compound; space group; method; interband contribution to ε_2 at 3 eV; interband contribution to ε_2 at 5 eV
Ir6MgSi4; P-6m2; DFT-r2SCAN; 12; 10